With r2SCAN+rVV10, we obtain for HCl on clean monoclinic HfO2(-111) (coverage 0.76 per nm², reacted: split into Cl (on Hf) and H (on O), 1 Cl-H bond opened) a shortest Cl-Hf bond length between adsorbate and surface of 2.54 Å and a shortest H-O bond length between adsorbate and surface of 0.96 Å.